With DFT (r2SCAN), we obtain for Ca2ScNbO6 in P21/c a formation enthalpy of -3.4 eV/atom.
Calculations on Sc4In2O9 in P-3 with DFT (r2SCAN) yield a formation enthalpy of -3.2 eV/atom.
With DFT (r2SCAN), we obtain for ZrNb2O6 in P42/mnm a formation enthalpy of -3.0 eV/atom.
Calculations on KAuTl4 in Pmma with DFT (r2SCAN) yield a formation enthalpy of -0.1 eV/atom.
With r²SCAN+rVV10, we obtain for AgAlSeS in Pmm2 a formation enthalpy of -0.8 eV/atom.
Calculations on Zn3In2O6 in P1 with DFT (r2SCAN) yield a formation enthalpy of -1.7 eV/atom.
With DFT (r2SCAN), we obtain for hexagonal Li2O2 in P63/mmc a formation enthalpy of -1.5 eV/atom. In the lab, it shows a formation enthalpy of -151.7 kcal/mol, or -1.645 eV/atom (298 K).
Calculations on LuMn2Ge2 in I4/mmm with DFT (r2SCAN) yield a formation enthalpy of -0.5 eV/atom.
Calculations on Hf3MnFe8 in R3m with DFT (r2SCAN) yield a formation enthalpy of -0.2 eV/atom.
With DFT (r2SCAN), we obtain for ZnRu2O6 in P321 a formation enthalpy of -1.1 eV/atom.
With DFT-PBEsol, we obtain for tetragonal Ta5Si3 a formation enthalpy of -0.7 eV/atom. Experimentally, it has a formation enthalpy of -335 kJ/mol (298 K).
Calculations on CuFe2GaTe4 in I-42m with hybrid DFT (HSE06) yield a formation enthalpy of -0.4 eV/atom.
With DFT (r2SCAN), we obtain for CaTh3N4 in Pm-3m a formation enthalpy of -1.7 eV/atom.
With DFT (r2SCAN), we obtain for RhZn3 in I4/mmm a formation enthalpy of -0.4 eV/atom.
Calculations on Mn2FeAl3 in P4/mmm with DFT (r2SCAN) yield a formation enthalpy of -0.3 eV/atom.
Calculations on YZrGa3 in Cmcm with DFT (r2SCAN) yield a formation enthalpy of -0.7 eV/atom.
Calculations on Mg3ZnS4 in Pmn21 with DFT (r2SCAN) yield a formation enthalpy of -1.5 eV/atom.
Calculations on YBiO4 in P2/c with DFT (r2SCAN) yield a formation enthalpy of -2.2 eV/atom.
Calculations on β-MgMoO4 (no spin) with r²SCAN+U+rVV10 yield a formation enthalpy of -2.4 eV/atom. When MgMoO4 (C2/m) is measured, the formation enthalpy is -329.9 kcal/mol (298 K).
Calculations on NaFeF3 in Cmcm with r²SCAN+U yield a formation enthalpy of -2.7 eV/atom.
Calculations on Ba2Sc2O5 in Ima2 with r²SCANh yield a formation enthalpy of -3.4 eV/atom.
With DFT (r2SCAN), we obtain for Ni2Ge in P63/mmc a formation enthalpy of -0.2 eV/atom. When Ni2Ge (Pnma) is measured, the formation enthalpy is -111 kJ/mol.
Calculations on AgSn2Te3 in Immm with DFT (r2SCAN) yield a formation enthalpy of -0.2 eV/atom.
Calculations on Ni4(PO4)3 in I-42d with r²SCAN+U yield a formation enthalpy of -1.9 eV/atom.
With DFT-PBEsol, we obtain for Fe5Co3 in Im-3m a formation enthalpy of 0.0 eV/atom.
Calculations on palmierite-type Ba3V2O8 with DFT (r2SCAN) yield a formation enthalpy of -3.1 eV/atom.
With DFT (r2SCAN), we obtain for CoGa2 in P4/mmm a formation enthalpy of -0.2 eV/atom.
With r²SCAN+rVV10, we obtain for Ba2MgH6 in P-3m1 a formation enthalpy of -0.6 eV/atom.
Calculations on Bi17W3O34 in P1 with r²SCAN+U+rVV10 yield a formation enthalpy of -1.6 eV/atom.
With DFT (r2SCAN), we obtain for eta-Mn3N2 a formation enthalpy of -0.6 eV/atom. In the lab, it shows a formation enthalpy of -204.2 kJ/mol, or -0.4233 eV/atom (tetragonal).
Calculations on P4ON6 in Pnnm with hybrid DFT (HSE06) yield a formation enthalpy of -0.6 eV/atom.
Calculations on AgCuIn2S4 in I-42m with hybrid DFT (HSE06) yield a formation enthalpy of -0.6 eV/atom.